Calculated properties

* orthorhombic NiGe in Pnma: r²SCAN+rVV10 density ρ 8.30 g/cc, energy relative to competing phases -41 meV/atom, atomisation energy per atom 4.77 eV atom⁻¹, DOS at the Fermi level 0.28 per eV per atom
* MgCdRe3N6 in #146: r2SCAN density ρ 10.53 g/cc, atomisation energy per atom 5.13 eV atom⁻¹, DOS at the Fermi level 0.23 per eV per atom